Computed values

compound & space group & system & method & remark & result \\
\hline
Pd$_7$Sc$_3$ & C2/m & (100) face, 7.0 Å thin film & r2SCAN & doubtful & DOS within ~0.2 eV of E$_F$ 0.493 states/eV per atom \\
PbSn3Se4 & Pm & - & r²SCAN+rVV10 & - & unit-cell parameter a 6.353 Å; unit-cell parameter b 4.256 Å; unit-cell parameter c 8.667 Å; theoretical density 6.714 g/cm^3; average nearest-neighbour interatomic distance 2.742 Å; avg. NN distance (Se) 2.741 Å \\
Zr3Ir2RhAl3 & P-62m & (10-10) surface, 12.2 Å film & r²SCAN+SOC & - & DOS within ~0.2 eV of E$_F$ 0.692 states/eV per atom \\
Zn$_2$Pt$_2$Ru$_5$Cu & C2 & - & r²SCAN+SOC & doubtful: it includes the strain energy of another functional's geometry & energy of mixing ΔE$_{mix}$ (reference states: Cu$_3$PtZn and Ru$_3$PtZn, both in space group C2/c) 93.66 meV atom⁻¹ \\
Ba2BiSbO6 & R-3 & Y substituting for Ba, 1 in 8 & LDA & - & computed widest gap in the density of states around E$_F$ 1.695 eV; computed energy gap between occupied and unoccupied states 0.000 eV \\
orthorhombic CaGe$_2$O$_5$ & - & Ge-site vanadium (6-fold site), substituted fraction x = 1/8 & r2SCAN & - & substitution energy -2.54 eV \\
ordered Hg$_{0.2}$Zn$_{0.8}$S$_{0.6}$Se$_{0.4}$ & Imm2 & (100) face, 3.9 Å thin film & LDA & - & surface energy γ 0.45 J/m² \\
LaGeI & P-3m1 & - & HSE06+D3(BJ) & - & computed electronic band gap 0.00 eV \\